First-principles data

1. CdGaON in Pca2₁, no. 29: r²SCAN Frohlich coupling (hole) 1.5, Frohlich coupling (electron) 0.50
2. Rb₆Au₂I₃Br in C2/m, no. 12: r²SCAN Frohlich coupling (hole) 10, Frohlich coupling (electron) 3.9
3. Y₃CuGeS₇ in P6₃, no. 173: r²SCAN Frohlich coupling (hole) 1.7, Frohlich coupling (electron) 1.3
4. 1T-ZrS₂: r²SCAN Frohlich coupling (hole) 1.7, Frohlich coupling (electron) 1.5